Simulation summary

1. ordered Ba0.5Ca0.5Ag2 in P6/mmm: r2SCAN number of electrons in occupied 5p states per Ba atom 6.0, occupied Ba 5p band center relative to the Fermi level -14.25 eV, number of electrons in occupied 4d states per Ag atom 9.9, occupied Ag 4d band center relative to the Fermi level -4.92 eV
2. V2Gd5O12 in C2: r2SCAN+U number of electrons in occupied 2p states per O atom 4.9, occupied O 2p band center relative to the valence band maximum -3.07 eV
3. Al2CuPt in Fm-3m: r2SCAN number of electrons in occupied 5d states per Pt atom 9.1, occupied Pt 5d band center relative to the Fermi level -4.79 eV, number of electrons in occupied 3d states per Cu atom 9.7, occupied Cu 3d band center relative to the Fermi level -4.04 eV, number of electrons in occupied 3p states per Al atom 2.4, occupied Al 3p band center relative to the Fermi level -4.93 eV
4. YAu2InGa in P4/nmm: r2SCAN number of electrons in occupied 4d states per Y atom 1.9, occupied Y 4d band center relative to the Fermi level -2.31 eV, number of electrons in occupied 5d states per Au atom 9.6, occupied Au 5d band center relative to the Fermi level -5.19 eV, number of electrons in occupied 5s states per In atom 1.1, occupied In 5s band center relative to the Fermi level -6.02 eV
5. AgRhSc2 in P4/mmm: r2SCAN number of electrons in occupied 3d states per Sc atom 1.8, occupied Sc 3d band center relative to the Fermi level -2.27 eV, number of electrons in occupied 4d states per Rh atom 8.4, occupied Rh 4d band center relative to the Fermi level -3.01 eV, number of electrons in occupied 4d states per Ag atom 9.7, occupied Ag 4d band center relative to the Fermi level -5.41 eV
6. YFe4In in F-43m: r2SCAN number of electrons in occupied 4d states per Y atom 2.5, occupied Y 4d band center relative to the Fermi level -2.33 eV, number of electrons in occupied 3d states per Fe atom 6.7, occupied Fe 3d band center relative to the Fermi level -2.48 eV, number of electrons in occupied 5s states per In atom 1.2, occupied In 5s band center relative to the Fermi level -6.31 eV
7. RhLaSi2 in R-3m: r2SCAN number of electrons in occupied 5d states per La atom 2.2, occupied La 5d band center relative to the Fermi level -2.32 eV, number of electrons in occupied 4f states per La atom 0.2, occupied La 4f band center relative to the Fermi level -1.74 eV, number of electrons in occupied 4d states per Rh atom 8.4, occupied Rh 4d band center relative to the Fermi level -3.15 eV
8. Cu5Pt5Y2 in Pmmm: r2SCAN number of electrons in occupied 4d states per Y atom 1.9, occupied Y 4d band center relative to the Fermi level -3.23 eV, number of electrons in occupied 5d states per Pt atom 9.1, occupied Pt 5d band center relative to the Fermi level -3.43 eV, number of electrons in occupied 3d states per Cu atom 9.7, occupied Cu 3d band center relative to the Fermi level -2.97 eV
9. RbNaSr2Br6 in R3: r2SCAN+rVV10 number of electrons in occupied 4p states per Rb atom 6.0, occupied Rb 4p band center relative to the valence band maximum -8.74 eV, number of electrons in occupied 4p states per Br atom 5.8, occupied Br 4p band center relative to the valence band maximum -0.76 eV
10. LiV2O4 in R-3m: r2SCAN+U number of electrons in occupied 3d states per V atom 3.0, occupied V 3d band center relative to the Fermi level -3.58 eV, number of electrons in occupied 2p states per O atom 5.0, occupied O 2p band center relative to the Fermi level -4.66 eV
11. C15H18O2S in P21: r2SCAN+rVV10 number of electrons in occupied 2p states per C atom 2.9, occupied C 2p band center relative to the valence band maximum -5.16 eV, number of electrons in occupied 1s states per H atom 0.7, occupied H 1s band center relative to the valence band maximum -5.99 eV, number of electrons in occupied 2p states per O atom 4.6, occupied O 2p band center relative to the valence band maximum -4.51 eV
12. HfSc2Te4 in C2/m: r2SCAN+rVV10 number of electrons in occupied 3d states per Sc atom 1.8, occupied Sc 3d band center relative to the Fermi level -2.76 eV, number of electrons in occupied 5d states per Hf atom 3.1, number of electrons in occupied 5s states per Te atom 1.7, occupied Te 5s band center relative to the Fermi level -12.05 eV, number of electrons in occupied 5p states per Te atom 4.5